Calculated properties

crystal & space group & system & theory & DOS near E$_{F}$ (about ±0.4 eV) [states/eV per atom] & degree of spin polarisation around E$_{F}$ [%] & total spin magnetic moment of the cell [Bohr magnetons] & largest local magnetic moment (spin contribution) [Bohr magnetons] \\
\hline
La$_{3}$FeAl$_{3}$Si$_{2}$ & P31m, #157 & V$_{Al}^{0}$, 27-site supercell & r²SCAN & 0.456 & -5.06 & 6.477 & 2.582 \\